Compound  Space group  Functional  Remark  Formation energy per atom [eV/atom]
Ag<sub>3</sub>AuS<sub>2</sub>  R-3m  PET-OMat-S (machine-learned potential)  -  -0.1
MoRuSi  I4mm  HSE06 hybrid DFT  doubtful: it includes the strain energy of another functional's geometry  -0.5
Mg<sub>2</sub>Pd<sub>3</sub>Zn  P4/mmm  r2SCAN+SOC  -  -0.7
Cu<sub>2</sub>ScSn<sub>3</sub>  P6/mmm  DFT (PBEsol)  -  0.1
Mo<sub>3</sub>S<sub>2</sub>Se<sub>6</sub>Ti  P3m1  HSE06+D3(BJ)  doubtful: it includes the strain energy of another functional's geometry  -0.9
TaW4Mo  P-3m1  DFT (PBEsol)  -  -0.1
GaO<sub>2</sub>V  R-3m  rMS-RPBEl  doubtful: the cells may be in different spin or electronic states, so their differences needn't come from the stated change  -1.6
At<sub>3</sub>CaK  P6<sub>3</sub>/mmc  r2SCAN meta-GGA  -  -1.7